Calculated properties

1. amorphous HfO2 with 6.7 OH per nm², tetrakis(dimethylamido)hafnium adsorbed on a full inhibitor layer of butanoic acid (bound by nPrCOOH + OH* → C4H7O2* + H2O; 5.0 per nm²), less one molecule per cell,, 1.19 nm² cell, gas at 10 Pa: transition-state theory on rev-vdW-DF2//r2SCAN+rVV10 (remark: not checked against measurements; one patch of a glass that a learned potential made; with estimated vibrations) log10 θ$_{eq}$ of the intact molecule at 250 °C, neglecting reactions -9.2